Simulation summary

- ZrInSn (space group Cmcm): r²SCAN lattice constant a 4.170 Å, lattice constant b 15.57 Å, lattice constant c 4.197 Å
- CoLaSrH6 (space group F-43m), (1 1 0)-oriented surface, 7.7 Å thick film: PBEsol distance between the film's outermost nuclei 7.102 Å, shortest distance between two atoms 1.593 Å
- NaFeSe2O8 (space group C2/m), Cl substituting for O (site 3 of 3), 1 in 24: PBEsol net spin moment of the cell 14 μB, largest spin moment on one atom 3.747 μB
- SnIn (space group Pmmn): SevenNet-0 (machine-learned potential) volume 27.8 Å³ per atom
- A15 Nb3Al (space group Pm-3n), Ru substituting for Nb, 1 in 24: mBEEF (remark: doubtful: it includes the strain energy of another functional's geometry) substitution energy -0.94 eV
- Ag2Ca4Sr (space group P21/m): PET-OMat-S (machine-learned potential) (remark: without LO-TO splitting) top optical phonon 221 cm⁻¹
- ReW3Se4Te4 (space group Imm2), arsenic incorporated on the selenium sublattice (next to 3 W), 25% As-doped: HISS density of states within about 0.4 eV of the Fermi level 0.303 states/eV per atom
- ordered CoTeCl0.5Br0.5 (space group Pmm2): HSE06 (remark: doubtful) density of states within about 0.4 eV of the Fermi level 0.222 states/eV per atom
- ZrPt6Cu (space group P4/mmm): r²SCAN density of states within about 0.4 eV of the Fermi level 0.747 states/eV per atom
- Mo5B2P (space group I4/mcm), tantalum incorporated on the molybdenum sublattice (site 3 of 3), 5% Ta-doped: r²SCAN lattice constant a 5.982 Å, lattice constant c 11.11 Å, mean distance from the doped site to its 9 nearest neighbours 2.605 Å, change in volume per atom 0.477 %
- IrRhNi2Al4 (space group R-3m), (11-20) surface, 8.3 Å film: HSE06 work function 4.95 eV
- PtHf2Ge2 (space group C2/m): r2SCAN+SOC (remark: doubtful: it includes the strain energy of another functional's geometry) energy of formation -0.80 eV per atom
- Fe2CaBa3O9 (space group P-3m1), neutral calcium antisite on the barium site (site 1 of 2), 30 atoms per supercell: PBEsol+SOC net spin moment of the cell 0.007 μB, largest spin moment on one atom 2.227 μB, largest orbital moment on one atom, in size 0.003 μB
- Y2IrNi3Ga4 (space group P-4m2), neutral Ga-on-Y antisite, 30-atom cell: LDA density of states within about 0.4 eV of the Fermi level 0.530 states/eV per atom
- Au2Ca5 (space group C2/c), (0 0 1)-oriented surface, 3.8 Å thick film: HSE12s (remark: doubtful: it includes the strain energy of another functional's geometry) surface energy 0.57 J/m²
- Sn2Pb3MgTe6 (space group P-1), neutral lead vacancy defect (site 2 of 2), vs. pure elements, 36 atoms/cell: r2SCAN+rVV10+SOC (remark: doubtful: it includes the strain energy of another functional's geometry) defect formation energy 1.35 eV
- SrRh2Sn2 (space group P4/nmm), neutral Rh-on-Sn antisite (4-fold site), 30-atom cell: r²SCAN density of states within about 0.4 eV of the Fermi level 0.561 states/eV per atom
- Sc6RuGe2 (space group P-62m), (10-10) surface, 18.7 Å film: r²SCAN work function 2.98 eV
- CoIr (space group I41/amd), (0 0 1)-oriented surface, 9.3 Å thick film: r²SCAN (remark: doubtful: it includes the strain energy of another functional's geometry) surface energy 2.84 J/m²
- ordered CuS0.5Te0.5 (space group I-42d): TM (remark: doubtful: it includes the strain energy of another functional's geometry) energy of formation -0.02 eV per atom
- ordered Mg0.5Zn0.5SiN2 (space group I-4): PET-OMat-S+D3(BJ) (machine-learned potential) volume 10.4 Å³ per atom
- Al5Rh2 (space group P63/mmc), cobalt incorporated on the rhodium sublattice (9-fold site), substituted fraction x = 1/8: mTASK density of states within about 0.4 eV of the Fermi level 0.139 states/eV per atom
- NiCaN (space group P42/mmc), copper incorporated on the nickel sublattice, substituted fraction x = 1/8: HSE06 (remark: doubtful) net spin moment of the cell 7 μB
- AuAsO4 (space group I-4): MACE-MPA-0 (machine-learned potential) shear modulus (Hill average) 28.15 GPa, Young's modulus (Hill average) 67.15 GPa, elastic constant C11 132.6 GPa, elastic constant C12 -31.14 GPa, elastic constant C13 23.91 GPa, elastic constant C33 42.56 GPa
- AgNi15B8 (space group Imm2): HSE12s density of states within about 0.4 eV of the Fermi level 0.358 states/eV per atom
- Al2ZnLa4 (space group R-3m), (10-11)-oriented surface, 13.4 Å thick film: mBEEF theoretical band gap 0.00 eV
- AlInSc2C (space group P4/mmm): r2SCAN+rVV10 density of states within about 0.4 eV of the Fermi level 0.222 states/eV per atom
- Ga4BAs5 (space group I-4), neutral gallium antisite on the boron site, vs. pure elements, 40 atoms/cell: r²SCAN (remark: doubtful) defect formation energy -0.85 eV
- Ga4ZnMn5 (space group P4/mmm): LDA theoretical band gap 0.00 eV
- Li2PbGeS3Se (space group Cm), (010) surface, 18.4 Å film: HSE03 ionization potential 5.54 eV
- AcPtI, sheet: HSE06 electron affinity 4.00 eV
- Cr2W6V3, film, in (110) orientation,, roughly 8 angstroms thick, using the ordered phase's crystallographic axes: vdW-DF3-opt2 work function 4.80 eV